We ran LDA on the Zn_{Ni} defect in YNiIn₂ (space group Cmcm) (substituted fraction x = 1/8) and found that its density of states within about 0.4 eV of the Fermi energy is 0.444 states/eV per atom.